Simulation summary

Formula, Symmetry, System, Functional, "Q_Bader(Si), q = +1 [e]"
InAl7N8, Cm, "aluminum-site silicon, ordered compound, not a random alloy, Wyckoff site 4b, 4 × N at d_avg = 1.89 Å", r²SCAN, 3.15